{"formula": "wurtzite ZnS with Mg on 50% of the cation sites", "case": "stress-free, one quasi-random Zn24Mg24S48 cell, lowest unconstrained path found for polarization reversal in 48 formula units", "xc": "DFT-r2SCAN", "remark": "not checked against measurements", "switching barrier E_b [meV per formula unit]": 63.3}
{"formula": "wurtzite AlN co-doped with Be (12.5% of cation sites) and Sn (12.5% of cation sites)", "case": "zero stress, one Al36Be6Sn6N48 SQS supercell, coherent switching path through the planar layered-hexagonal structure", "xc": "DFT-r2SCAN", "remark": "not checked against measurements", "switching barrier E_b [meV per formula unit]": 282.4, "E_reversed − E_initial (dopants fixed in place) [meV per formula unit]": -2.5, "P_sp (half the switching charge along c) [μC cm⁻²]": 132.9}
{"formula": "wurtzite GaN co-doped with Mg (25% of cation sites) and Mo (8.33% of cation sites)", "case": "σ = 0, Ga32Mg12Mo4N48 SQS (one configuration), lowest path found for P reversal of 48 f.u., no constraint on the path", "xc": "DFT-r2SCAN", "remark": "not checked against measurements", "switching barrier E_b [meV per formula unit]": 84.0}
{"formula": "wurtzite Al0.75Sc0.25N co-doped with Zn (2.08% of cation sites) and Zr (2.08% of cation sites)", "case": "zero stress, one Al34Sc12ZrZnN48 SQS supercell, coherent switching path through the planar layered-hexagonal structure", "xc": "HSE06 on r2SCAN+rVV10 geometries", "remark": "not checked against measurements", "switching barrier E_b [meV per formula unit]": 112.3}
{"formula": "polar orthorhombic (Pca21) Hf0.5Zr0.5O2", "case": "(101) film at -3% biaxial strain, one quasi-random Hf16Zr16O64 cell, uniform polarization reversal with oxygen crossing the cation planes, through Pbcm", "xc": "HSE06 on r2SCAN+rVV10 geometries", "remark": "not checked against measurements", "switching barrier E_b [meV per formula unit]": 142.0}
{"formula": "wurtzite AlN with Ga on 4.17% of the cation sites and La on 4.17% of the cation sites", "case": "stress-free, one quasi-random Al44Ga2La2N48 cell, lowest unconstrained path found for polarization reversal in 48 formula units", "xc": "DFT (LDA)", "remark": "not checked against measurements", "switching barrier E_b [meV per formula unit]": 84.2}
{"formula": "wurtzite Zn0.67Mg0.33O with Se on 8.33% of the anion sites", "case": "stress-free, one quasi-random Zn32Mg16O44Se4 cell, uniform polarization reversal through the layered hexagonal structure", "xc": "DFT-r2SCAN", "remark": "not checked against measurements", "switching barrier E_b [meV per formula unit]": 114.4, "E_reversed − E_initial (dopants fixed in place) [meV per formula unit]": 7.3, "P_sp (half the switching charge along c) [μC cm⁻²]": 78.4}
{"formula": "polar orthorhombic (Pca21) HfO2 with Sc on 6.25% of the cation sites and compensating vacancies on 1.56% of the O sites", "case": "(111) film at +2% biaxial strain, one quasi-random Hf30Sc2O63 cell, lowest unconstrained path found for polarization reversal in 32 formula units", "xc": "DFT (LDA)", "remark": "not checked against measurements; the path passes a structure below both polar states", "switching barrier E_b [meV per formula unit]": 22.3}
{"formula": "Pca2₁ HfO2 with 6.25% Gd on cation sites, compensated by vacancies on 1.56% of O sites", "case": "film orientation (001), -3% biaxial strain, single quasi-random Hf30Gd2O63 supercell, lowest unconstrained path located for switching 32 formula units", "xc": "DFT-PBEsol", "remark": "not checked against measurements; the path passes a structure below both polar states", "switching barrier E_b [meV per formula unit]": 24.1}
{"formula": "wurtzite GaN co-doped with Ca (8.33% of cation sites) and Si (8.33% of cation sites)", "case": "film orientation (0001), -2% biaxial strain, single quasi-random Ga40Ca4Si4N48 supercell, lowest unconstrained path located for switching 48 formula units", "xc": "DFT-PBEsol", "remark": "not checked against measurements", "switching barrier E_b [meV per formula unit]": 100.0}
{"formula": "wurtzite AlN with Sr on 12.5% of the cation sites and Si on 12.5% of the cation sites", "case": "stress-free, one quasi-random Al36Sr6Si6N48 cell, uniform polarization reversal through the layered hexagonal structure", "xc": "DFT-PBEsol", "remark": "not checked against measurements", "switching barrier E_b [meV per formula unit]": 295.8, "E_reversed − E_initial (dopants fixed in place) [meV per formula unit]": -11.1, "P_sp (half the switching charge along c) [μC cm⁻²]": 127.4}
{"formula": "Y,H-codoped polar orthorhombic ZrO2 (Pca2₁) with Y on 6.25% of cation sites and H on 3.12% of anion sites", "case": "σ = 0, Zr30Y2O62H2 SQS (one configuration), lowest path found for P reversal of 32 f.u., no constraint on the path", "xc": "DFT-PBEsol", "remark": "not checked against measurements; its saddle is one of uniform reversal", "switching barrier E_b [meV per formula unit]": 36.4}
{"formula": "polar orthorhombic (Pca21) HfO2 with Y on 6.25% of the cation sites and Ta on 6.25% of the cation sites", "case": "film orientation (001), +2% biaxial strain, single quasi-random Hf28Y2Ta2O64 supercell, lowest unconstrained path located for switching 32 formula units", "xc": "DFT-r2SCAN", "remark": "not checked against measurements; the path passes a structure below both polar states; its saddle is one of uniform reversal", "switching barrier E_b [meV per formula unit]": 4.0}
{"formula": "HfO2 in the polar orthorhombic Pca2_1 structure with La replacing 3.12% and Y replacing 3.12% of the cations, charge-balanced by vacancies on 1.56% of the O sites", "case": "stress-free, one Hf30LaYO63 SQS, homogeneous ferroelectric reversal, oxygen shifting across the cation planes via the Pbcm phase", "xc": "HSE06 on r2SCAN+rVV10 geometries", "remark": "not checked against measurements", "switching barrier E_b [meV per formula unit]": 181.3}
{"formula": "polar orthorhombic Hf0.5Zr0.5O2 (Pca2₁) with N on 3.12% of anion sites, charge-compensated by vacancies on 1.56% of O sites", "case": "(001) layer under equibiaxial strain of -2%, one Hf16Zr16O61N2 special quasi-random cell, domain-wall-free polarization reversal through the tetragonal phase", "xc": "r2SCAN+rVV10", "remark": "not checked against measurements", "switching barrier E_b [meV per formula unit]": 48.7, "E_reversed − E_initial (dopants fixed in place) [meV per formula unit]": 13.8, "P_sp (half the switching charge along c) [μC cm⁻²]": 55.3}
{"formula": "Pca2₁ Hf0.5Zr0.5O2 with 3.12% Ba on cation sites, compensated by vacancies on 1.56% of O sites", "case": "film orientation (111), -2% biaxial strain, single quasi-random Zr16Hf15BaO63 supercell, lowest unconstrained path located for switching 32 formula units", "xc": "DFT-PBEsol", "remark": "not checked against measurements", "switching barrier E_b [meV per formula unit]": 26.9}
{"formula": "polar orthorhombic (Pca21) HfO2 with N on 3.12% of the anion sites and compensating vacancies on 1.56% of the O sites", "case": "(001) film at -2% biaxial strain, Hf32O61N2 cell, lowest unconstrained path found for polarization reversal in 32 formula units", "xc": "DFT (LDA)", "remark": "not checked against measurements; the path passes a structure below both polar states", "switching barrier E_b [meV per formula unit]": 41.9}
{"formula": "polar orthorhombic (Pca21) HfO2 with Sc on 3.12% of the cation sites and H on 1.56% of the anion sites", "case": "stress-free, one quasi-random Hf31ScO63H cell, uniform polarization reversal through the tetragonal structure", "xc": "HSE06 on r2SCAN+rVV10 geometries", "remark": "not checked against measurements", "switching barrier E_b [meV per formula unit]": 77.1}
{"formula": "Pca2₁ Hf0.75Zr0.25O2 with 6.25% Gd on cation sites, compensated by vacancies on 1.56% of O sites", "case": "stress-free, one Hf23Zr7Gd2O63 SQS, homogeneous ferroelectric reversal along the tetragonal-mediated path", "xc": "HSE06 on r2SCAN+rVV10 geometries", "remark": "not checked against measurements; the tetragonal structure is distorted", "switching barrier E_b [meV per formula unit]": 56.1}
{"formula": "polar orthorhombic (Pca21) ZrO2 with La on 6.25% of the cation sites and compensating vacancies on 1.56% of the O sites", "case": "(001) film at +2% biaxial strain, one quasi-random Zr30La2O63 cell, uniform polarization reversal through the tetragonal structure", "xc": "DFT-PBEsol", "remark": "not checked against measurements", "switching barrier E_b [meV per formula unit]": 35.1, "E_reversed − E_initial (dopants fixed in place) [meV per formula unit]": 30.7, "P_sp (half the switching charge along c) [μC cm⁻²]": 37.8}
{"formula": "wurtzite AlN with Mg on 12.5% of the cation sites and Hf on 12.5% of the cation sites, with the dopants filling adjacent basal planes in turn", "case": "stress-free, Al36Mg6Hf6N48 cell, uniform polarization reversal through the layered hexagonal structure", "xc": "DFT-PBEsol", "remark": "not checked against measurements", "switching barrier E_b [meV per formula unit]": 141.6, "E_reversed − E_initial (dopants fixed in place) [meV per formula unit]": -0.1, "P_sp (half the switching charge along c) [μC cm⁻²]": 126.4}
{"formula": "Pca2₁ HfO2 with 6.25% Y on cation sites, compensated by vacancies on 1.56% of O sites", "case": "uniform cation-plane-crossing switching path through Pbcm (oxygen crosses), (001) film, ε_biax = 0%, one quasirandom Hf30Y2O63 cell", "xc": "DFT-PBEsol", "remark": "not checked against measurements", "switching barrier E_b [meV per formula unit]": 166.9, "E_reversed − E_initial (dopants fixed in place) [meV per formula unit]": 2.9, "P_sp (half the switching charge along c) [μC cm⁻²]": 67.2}
{"formula": "wurtzite AlN co-doped with Li (8.33% of cation sites) and P (8.33% of cation sites)", "case": "zero stress, one Al40Li4P4N48 SQS supercell, coherent switching path through the planar layered-hexagonal structure", "xc": "HSE06 on r2SCAN+rVV10 geometries", "remark": "not checked against measurements", "switching barrier E_b [meV per formula unit]": 157.7}
{"formula": "Pca2₁ Hf0.75Zr0.25O2 with 3.12% Ba on cation sites, compensated by vacancies on 1.56% of O sites", "case": "σ = 0, Hf23Zr8BaO63 SQS (one configuration), lowest path found for P reversal of 32 f.u., no constraint on the path", "xc": "HSE06 on r2SCAN+rVV10 geometries", "remark": "not checked against measurements; may be too low", "switching barrier E_b [meV per formula unit]": 61.8}
{"formula": "polar orthorhombic (Pca21) ZrO2 with Al on 6.25% of the cation sites and H on 3.12% of the anion sites", "case": "stress-free, one quasi-random Zr30Al2O62H2 cell, lowest unconstrained path found for polarization reversal in 32 formula units", "xc": "DFT-r2SCAN", "remark": "not checked against measurements", "switching barrier E_b [meV per formula unit]": 33.2}
{"formula": "wurtzite GaN co-doped with Zn (12.5% of cation sites) and W (4.17% of cation sites)", "case": "zero stress, one Ga40Zn6W2N48 SQS supercell, coherent switching path through the planar layered-hexagonal structure", "xc": "DFT-r2SCAN", "remark": "not checked against measurements", "switching barrier E_b [meV per formula unit]": 375.5, "E_reversed − E_initial (dopants fixed in place) [meV per formula unit]": 4.4, "P_sp (half the switching charge along c) [μC cm⁻²]": 131.1}
{"formula": "Pca2₁ HfO2 with 6.25% Er on cation sites, compensated by vacancies on 1.56% of O sites", "case": "(111) layer under equibiaxial strain of -2%, one Hf30Er2O63 special quasi-random cell, domain-wall-free polarization reversal through the tetragonal phase", "xc": "DFT-r2SCAN", "remark": "not checked against measurements", "switching barrier E_b [meV per formula unit]": 53.5, "E_reversed − E_initial (dopants fixed in place) [meV per formula unit]": 17.9, "P_sp (half the switching charge along c) [μC cm⁻²]": 50.9}
{"formula": "Pca2₁ Hf0.5Zr0.5O2 with 6.25% Lu on cation sites, compensated by vacancies on 1.56% of O sites", "case": "(111) layer under equibiaxial strain of +2%, one Hf15Zr15Lu2O63 special quasi-random cell, domain-wall-free polarization reversal through the tetragonal phase", "xc": "HSE06 on r2SCAN+rVV10 geometries", "remark": "not checked against measurements", "switching barrier E_b [meV per formula unit]": 33.4}
{"formula": "wurtzite ZnO with Na on 16.7% of the cation sites and Ga on 16.7% of the cation sites", "case": "stress-free, one quasi-random Zn32Na8Ga8O48 cell, lowest unconstrained path found for polarization reversal in 48 formula units", "xc": "DFT (LDA)", "remark": "not checked against measurements", "switching barrier E_b [meV per formula unit]": 45.6}
{"formula": "polar orthorhombic (Pca21) ZrO2 with La on 6.25% of the cation sites and Mo on 3.12% of the cation sites", "case": "stress-free, one Zr29La2MoO64 SQS, homogeneous ferroelectric reversal along the tetragonal-mediated path", "xc": "HSE06 on r2SCAN+rVV10 geometries", "remark": "not checked against measurements", "switching barrier E_b [meV per formula unit]": 16.4}
{"formula": "wurtzite AlN co-doped with In (12.5% of cation sites) and Y (12.5% of cation sites)", "case": "σ = 0, Al36In6Y6N48 SQS (one configuration), lowest path found for P reversal of 48 f.u., no constraint on the path", "xc": "r2SCAN+rVV10", "remark": "not checked against measurements", "switching barrier E_b [meV per formula unit]": 78.2}
{"formula": "wurtzite AlN with Mg on 8.33% of the cation sites and Si on 8.33% of the cation sites", "case": "(0001) film at +3% biaxial strain, one quasi-random Al40Mg4Si4N48 cell, lowest unconstrained path found for polarization reversal in 48 formula units", "xc": "DFT-PBEsol", "remark": "not checked against measurements", "switching barrier E_b [meV per formula unit]": 69.3}